First-principles data

Calculations on ScTlS₂ in P6₃/mmc with TPSS yield a volume of 23 Å³ per atom.

With rev-vdW-DF2, we obtain for Pt₃S₂Se₄ in C2/m (uniaxially strained by -1.6% along [010]) a volume of 20 Å³ per atom.